Formula; Space group; Method; Remark; Result
Im-3m W(110)/P63/mmc SrIn2P2(0001) interface; -; r²SCAN+rVV10; this method failed a lab check: work of separation; work of separation 2.44 J/m²
GeLa8P5; I-4; r2SCAN; -; bulk modulus 66 GPa